Simulation summary

With HSE06 on r²SCAN geometries, we obtain for a Ga atom (bonded to 4 O and 1 H; to 5 O without the defect; 1.83 Å from the defect) at an O vacancy holding one H (charge +1; as H on metal; the missing O was bonded to 3 Ga; nearest metals Ga at 1.8 Å, Ga at 1.9 Å, Ga at 2.9 Å, Ga at 3.5 Å and Zn at 3.5 Å) in amorphous oxide of Ga and Zn in the atomic ratio 2:1 (remark: such values missed their lab check; a learned potential made the glass) a quadrupole interaction constant C_Q of the ⁷¹Ga nucleus of 31.6 MHz.
Calculations on a Ga atom (bonded to 5 O; to 6 O without the defect; 2.85 Å from the defect) at an O vacancy holding two H (charge +2; as one H on metal and a hydroxyl; the missing O was bonded to 1 In and 2 Ga; nearest metals Ga at 1.8 Å, Ga at 1.9 Å, In at 2.3 Å, Ga at 3.1 Å and Ga at 3.3 Å) in amorphous oxide of In and Ga in the atomic ratio 1:5 with r2SCAN (remark: such values missed their lab check; a learned potential made the glass) yield a quadrupole interaction constant C_Q of the ⁷¹Ga nucleus of 30.6 MHz and an electric-field-gradient (EFG) asymmetry η of 0.65.
With r²SCAN with semicore states, we obtain for a Ga atom (bonded to 6 O at 1.90 to 2.30 Å) in amorphous Ga-Zn oxide (Ga:Zn = 1:2) (defect-free, quenched sample 5) (remark: such values missed their lab check; a learned potential made the glass) a quadrupole interaction constant C_Q of the ⁷¹Ga nucleus of -17.9 MHz.
With LAK on r²SCAN geometries, we obtain for a Ga atom (neighbours O at 1.84, 1.87 and 1.88 Å; H at 1.55 Å; nearest metal Zn at 3.04 Å; 1.55 Å from the defect) at interstitial H (charge -1; as H on metal; nearest metals Ga at 1.6 Å, Zn at 1.9 Å, Zn at 3.1 Å, In at 3.2 Å and In at 3.3 Å) in amorphous In-Ga-Zn oxide (In:Ga:Zn = 2:1:3) (remark: such values missed their lab check; a learned potential made the glass; usually not the lowest form at this charge; includes a lasting rearrangement of the glass) a quadrupole interaction constant C_Q of the ⁷¹Ga nucleus of -16.7 MHz and an electric-field-gradient (EFG) asymmetry η of 0.14.
Calculations on a Ga atom (bonded to 4 O; 3.82 Å from the defect) at interstitial H (charge -1; as H on metal; nearest metals Ga at 1.6 Å, Zn at 1.8 Å, Ga at 2.8 Å, Ga at 2.9 Å and Ga at 3.0 Å) in amorphous phase of In-Ga-Zn-O with 1:4:1 cation stoichiometry with LAK on r²SCAN geometries (remark: such values missed their lab check; a learned potential made the glass; usually not the lowest form at this charge) yield a quadrupole interaction constant C_Q of the ⁷¹Ga nucleus of 18.3 MHz.
With r2SCAN, we obtain for a Ga atom (bonded to 4 O; to 5 O without the defect; 2.35 Å from the defect) at an O vacancy (charge 0; the missing O was bonded to 2 In and 2 Ga; nearest metals Ga at 1.7 Å, In at 2.3 Å, Ga at 2.4 Å, In at 2.5 Å and Ga at 3.5 Å) in amorphous oxide of In and Ga in the atomic ratio 3:1 (remark: such values missed their lab check; a learned potential made the glass; the structure isn't a minimum in HSE06; it may ionize in a larger cell) a quadrupole interaction constant C_Q of the ⁷¹Ga nucleus of 15.9 MHz and an electric-field-gradient (EFG) asymmetry η of 0.60.
Calculations on a Ga atom (with a share of the trapped electrons; neighbours O at 1.83, 1.92 and 1.94 Å; nearest metal Zn at 2.35 Å; 3.32 Å from the defect) at interstitial H (charge -1; as a hydroxyl; nearest metals Zn at 2.5 Å, Ga at 2.6 Å, Ga at 2.6 Å, Zn at 2.7 Å and Zn at 2.9 Å) in amorphous oxide of Ga and Zn in the atomic ratio 1:1 with LAK on r²SCAN geometries (remark: such values missed their lab check; a learned potential made the glass; metals trap two of the electrons) yield a quadrupole interaction constant C_Q of the ⁷¹Ga nucleus of -33.5 MHz and an electric-field-gradient (EFG) asymmetry η of 0.15.
Calculations on a Ga atom (bonded to 4 O at 1.79 to 1.89 Å) (the lower in coupling of 2 such) in amorphous oxide of In and Ga in the atomic ratio 1:1 (defect-free, quenched sample 5) with LAK on r²SCAN geometries (remark: such values missed their lab check; a learned potential made the glass) yield a quadrupole interaction constant C_Q of the ⁷¹Ga nucleus of -20.7 MHz.